First-principles data

compound  space group  system  theory  remark  net spin moment [μ_B/atom]
MnTe2  R-3m  (0001) biaxial strain, ε_∥ = -2.4%, ε_⊥ = 0  rMS-RPBEl  -  1.02
C4H12Cl2CoN20  P4nc  -  DD-RSH-CAM  -  0.03
Li2MnCl4  I-4  spin-parallel state  DFT (r2SCAN)  -  0.71
Co4AuSn5  P4/mmm  in the Co4AuGa5 lattice  LAK  -  0.20
NiTa2O6  P-42_1m  -  DFT (r2SCAN)  -  0.22
Co5PdFe2  R3m  -  DFT (PBEsol)  -  1.70
Fe2MnNi  Fm-3m  in the Fe2MnPt lattice  MS-PBEl  -  2.52
VSn4Te10  P-3m1  uniaxially strained by -2% along [11-20]  r²SCAN+D3(BJ)  doubtful: it relaxed to a cell whose proportions differ from the given one's by over 8%  0.10
Cu4AlGaO7  P6_3/mmc  -  DFT (PBEsol)  -  0.19
BeMn3Te4  P-4m2  uniaxially strained by +2.25% along [110]  EV93  -  0.00
VZnGa  P63/mmc  at 3 GPa  PBEsol+SOC  -  0.33
BaNdMn2O5  P4/mmm  -  hybrid DFT (HSE06)  -  1.33
Ca3NbFe2S9  P-3m1  in the Sr3NbFe2S9 lattice  mBEEF  -  0.56
TaMn4Au  F-43m  -  DFT (r2SCAN)  -  2.08
SrMgZrVO6  F-43m  -  DFT-LDA  -  0.09
Fe2Ni  P-3m1  ε_biax = -2% in the (11-20) plane  DFT (PBEsol)  -  1.76